DFT results

Task: estimate the DD-RSH-CAM with spin-orbit coupling result for the scandium tantalum oxide ScTaO4 in I41md, no. 109.
Answer: calculated VBM–CBM gap 5.85 eV

Q: What does r²SCAN give for Ca2Sc4SiS5 in P2/m, no. 10?
A: The magnetic moment is 0.00 μB/atom.

Task: estimate the r2SCAN+rVV10 with independent particles and HSE06's gap result for MgSiTe5 in I-4.
Answer: difference in optical absorption threshold between polarizations 0.23 eV, IPA optical dielectric constant 12.15, theoretical maximum solar cell efficiency for a film 500 nm thick 25.2 % and α at λ = 589 nm 15.68 per μm

Q: What does fully quasi-harmonic phonons in HSE06 (with r2SCAN's k-mesh correction) give for Mg4P6N12Te in I-43m?
A: The average linear thermal expansion coefficient at 300 K (HSE06, full QHA) is 2.4 10⁻⁶/K.